Calculated properties

crystal & symmetry & case & functional & remark & result \\
\hline
monoclinic Ru$_2$Mo(20$\bar{1}$) & C2/m, #12 & - & DFT (r2SCAN) & - & H$_2$O adsorption energy (r2SCAN) -0.71 eV; NH$_3$ adsorption energy (r2SCAN) -1.06 eV; E$_{ads}$(H$_2$O) − E$_{ads}$(NH$_3$) (r2SCAN) 0.345 eV \\
trigonal SnTe$_2$(01$\bar{1}$1) & P$\bar{3}$m1, #164 & - & r2SCAN+rVV10 & - & workfunction 5.2 eV \\
cubic FeLaNaH$_6$ & F$\bar{4}$3m, #216 & neutral vacancy on the La sublattice & DFT (r2SCAN) & - & change in net magnetic moment per vacancy 3 μB \\
orthorhombic ZnTi$_3$O(001) & Cmcm, #63 & - & DFT (r2SCAN) & - & E$_{surf}$ 2.0 J m⁻² \\
orthorhombic K$_2$AsP$_2$ & Fmmm, #69 & - & optB86b-vdW & - & ρ 2.47 g/cm³; energy relative to the most stable decomposition products 14 meV per atom \\
Nb2Co3Ge & P63/mmc & (11-21) surface, no spin & DFT-PBEsol & - & E$_{surf}$ 2.7 J m⁻² \\
orthorhombic Co$_{11}$TiSm(011) & Imm2, #44 & - & DFT (r2SCAN) & - & E$_{surf}$ 2.1 J m⁻² \\
rhombohedral Pd$_6$Fe & R$\bar{3}$m, #166 & - & DFT (r2SCAN) & - & atomic volume 15 Å³/atom \\
orthorhombic TaYN$_2$ & Pnma, #62 & neutral vacancy on the N sublattice, N-rich & DFT (r2SCAN) & - & ΔE$_f$ 3.5 eV \\
cubic RhPS & P2$_1$3, #198 & - & hybrid DFT (HSE06) & - & theoretical smallest direct band-gap energy E$_g$,dir 2.49 eV; theoretical E$_g$^SOC 2.23 eV \\
tetragonal ordered Mg$_{0.5}$Cd$_{0.5}$Te & P$\bar{4}$m2, #115 & - & r2SCAN+rVV10 & - & enthalpy of formation -0.8 eV/atom \\
Dy2CoSi2 & C2/m, monoclinic & - & DFT (r2SCAN) & 4f levels left out & theoretical E$_g$ 0.0 eV \\
monoclinic InAg$_2$Te$_3$ & Cc, #9 & - & r2SCAN+rVV10 & with most of the surface rearranged & equilibrium crystal shape (ECS) elongation 1.05; flatness of the crystal's equilibrium form 1.013; surface energy weighted by Wulff facet area fractions 0.40 J m⁻²; E$_{form}$ (5 nm NP) -0.082 eV/atom; ECS sphericity 0.96 \\
TbDy2Pd & Pnma, orthorhombic & - & DFT-PBEsol & - & compression modulus 57 GPa \\
monoclinic In$_2$Tm$_{13}$(20$\bar{1}$) & C2/m, #12 & - & DFT (r2SCAN) & - & workfunction 3.1 eV \\
LaBi16Sc15O48 & R3 & - & r2SCANh & - & theoretical E$_g$ 4.1 eV \\
orthorhombic IrBa$_6$ & Pnma, #62 & - & DFT (r2SCAN) & - & enthalpy of formation -0.2 eV/atom \\
tetragonal Zr$_2$HfSb & I$\bar{4}$, #82 & - & DFT (r2SCAN) & - & enthalpy of formation -0.5 eV/atom \\
TiGeO3 & R-3 & - & DFT (r2SCAN) & - & average electron effective mass 1.93 mₑ \\
B1 CdS & - & H interstitial & the study of a defect (r2SCAN+rVV10, against HSE06's band edges) & - & formation energy of H_i⁺ at the VBM 0.39 eV; ΔH$_f$ of the defect at E$_F$ = E$_{VBM}$ + E$_g$/2 in its most favorable growth limit 1.01 eV \\
orthorhombic GaPd$_2$Y(001) & Pnma, #62 & - & DFT (r2SCAN) & - & E$_{surf}$ 1.4 J m⁻² \\
tetragonal Ti$_2$ZrS(111) & P4$_2$/n, #86 & - & DFT (r2SCAN) & - & E$_{surf}$ 1.6 J m⁻² \\
triclinic Zr$_8$Pb$_7$GeO$_{24}$ & P1, #1 & - & DFT-PBEsol & - & atomic volume 14 Å³/atom \\
orthorhombic LiNaTe & Pnma, #62 & - & HSE06+D3 & - & enthalpy of formation -1.2 eV/atom \\